Calculated properties

Mg1 O2 Zn1 [Pmc21, orthorhombic], Ta at the Zn position, alloy with ordered site occupancies | r2SCAN with HSE06 band edges (remark: spin-orbit coupling matters here, and is left out; less sure for a partly filled d or f shell; a lower state may be missing; an unsure finite-size correction; the host's gap may be too narrow) | transition level above valence band (+3/+1): 3.16 eV | transition level below conduction band (+3/+1): 0.71 eV
α-quartz SiO2, complex formed by interstitial Na and C at the Si position, lowest-energy configuration for each charge state | DFT-HSE06 (remark: the pair may not be bound; not checked against measurements) | transition level above valence band (+2/+1): 0.30 eV
rutile SnO2 [P42/mnm, tetragonal], Fe at the Sn position, lowest-energy configuration for each charge state | DFT-HSE06 (remark: not checked against measurements) | transition level above valence band (0/-1): 0.98 eV | pressure coefficient of the transition level's height above the valence band (0/-1): 19 meV/GPa | pressure coefficient of the transition level's depth below the conduction band (0/-1): 36 meV/GPa
C1 N4 Si2 [Aea2, orthorhombic], Y at the C position | r2SCAN with HSE06 band edges (remark: an unsure finite-size correction; less sure for a partly filled d or f shell; the host's gap may be too narrow; this method missed its lab check) | transition level above valence band (+3/+2): 1.09 eV | transition level below conduction band (+3/+2): 4.68 eV